First-principles data

Mg2GaPN4 in Pmn21, Cu substituting for Mg, 12.5% Cu by DFT (r2SCAN) → net μ$_{spin}$ per cell 1 μB, maximum local spin moment 0.482 μB
trigonal ordered InTe$_{0.5}$Se$_{0.5}$ in P$\bar{3}$m1, trigonal, nanosheet, 2L by PBEsol+D3(BJ) → electron affinity 4.7 eV
rhombohedral HfTi$_7$C$_4$N$_4$ in R3m, rhombohedral by DFT (PBEsol) → density of states N(E) averaged over approximately E$_F$ ± 0.4 eV 0.290 states/eV per atom
tetragonal BaRhIrSn$_2$ in P4/nmm, tetragonal, (100)-oriented surface, film 6.9 angstroms in thickness by DFT (r2SCAN) → density of states N(E) averaged over approximately E$_F$ ± 0.2 eV 0.571 states/eV per atom